Calculated properties

compound, symmetry, case, theory, remark, result
(100)-oriented MoP₂ surface, #36, 9.4 Å thick layer, HISS, doubtful: it includes the strain energy of another functional's geometry, surface energy σ 2.75 J/m²
(110)-oriented VMo surface, #227, 17.2 Å thick layer, HSE12s, -, WF 4.75 eV
Ba₂PtAuAl₄, -, "(010) thin film, ~8 Å thick, indexed on the ordered crystal's axes, outermost Al replaced by Ga", HISS+SOC, -, calculated E_gap 0.00 eV
Hf₂VTe₆, #2, "indium at the vanadium position, 1 out of 4", r2SCAN+rVV10, doubtful: it includes the strain energy of another functional's geometry, energy of substitution -1.49 eV
(010)-oriented PtSn4-type IrSn₄ surface, -, 23.0 Å thick layer, vdW-DF-cx, doubtful, density of states within about 0.2 eV of the Fermi energy 0.347 states/eV per atom
RhCuZn₆, #25, "neutral vacancy on the copper sublattice, supercell of 32 atoms", DFT-PBEsol, -, density of states within about 0.4 eV of the Fermi energy 0.311 states/eV per atom
HfZrCoAs, -, "(100) thin film, ~10 Å thick, indexed on the ordered crystal's axes, outermost As replaced by Sb", HSEsol, -, WF 4.21 eV
HfTaMn2, P4/mmm, "Zr substituting for Hf, 1 in 8", MS-B86bl, -, density of states within about 0.4 eV of the Fermi energy 0.794 states/eV per atom; degree of spin polarisation around EF -28.78 %; total spin moment per cell 2.926 Bohr magnetons; maximum site-projected spin moment 0.308 Bohr magnetons
Co₃PdNi₄, #160, -, DFT (r2SCAN), -, heat of formation 0.05 eV atom⁻¹
(100)-oriented ZrCoGe surface, #62, 13.0 Å thick layer, hybrid DFT (HSE06), -, density of states within about 0.2 eV of the Fermi energy 0.469 states/eV per atom
Ag₂AlTeSe₄, #1, "silicon at the aluminum position, 1 out of 4", DFT (r2SCAN), -, density of states within about 0.4 eV of the Fermi energy 0.362 states/eV per atom
4H-SiC, -, "cadmium at the silicon position (site 2 of 2), 1 out of 16", LAK, doubtful: it includes the strain energy of another functional's geometry, energy of substitution 6.17 eV
Ni₂AuCu, #119, -, DFT (LDA), -, total magnetic moment per atom 0.14 μB per atom
AgBGeO4, I-4, "(100) surface, 9.7 Å film", DFT-PBEsol, -, electron affinity χ 4.04 eV
Pt₂Au, -, "(0001) thin film, ~14 Å thick ({111} of the parent cubic lattice), outermost Pt replaced by Ni", r2SCAN+SOC, -, density of states within about 0.2 eV of the Fermi energy 0.960 states/eV per atom; maximum site-projected spin moment 0.901 Bohr magnetons; maximum absolute local orbital moment 0.056 Bohr magnetons
CaFeO₂Cl, #12, "neutral vacancy on the iron sublattice, supercell of 30 atoms", DFT (r2SCAN), not the ground state, total spin moment per cell 22 Bohr magnetons; maximum site-projected spin moment 3.705 Bohr magnetons